crystal  space group  case  method  result
AgAu2KPt2  #65  -  r²SCAN  calculated band gap Eg 0.0 eV
CaMg7SnY  #123  -  a learned potential, on a structure that the potential relaxed and DFT didn't  MLIP-relaxed volume (no DFT relaxation) 24.99 Å3/atom; formation energy from a machine-learning potential on its own relaxed structure without DFT relaxation -0.121 eV atom⁻¹; ML-potential decomposition energy (negative if stable, structure relaxed by the potential and not by DFT) 119 meV atom⁻¹
AlC3NSi3  #156  -  GW (G0W0 from r2SCAN)  calculated band gap Eg 3.4 eV
Co3NiPd2  Pm  (010) surface  r²SCAN  surface energy 1.8 J m⁻²
As2CaFe4O24S4  #70  -  r2SCAN+rVV10  largest atomic magnetic moment 3.90 μB; magnetisation μ0M 0.00 T; magnetic energy difference ΔE = E_other − EFM (lowest-energy other order) -20 meV per magnetic atom
Mg3Ge3V2O12  C2/m  -  r2SCAN+U  volume per atom 10 Å3/atom
BCsGe4Se10  #82  -  r2SCAN+rVV10  shear elastic modulus 8 GPa; modulus of elasticity 21 GPa
Co2Cr3O12  #60  -  HSE  calculated minimum vertical gap between the valence and conduction bands 2.78 eV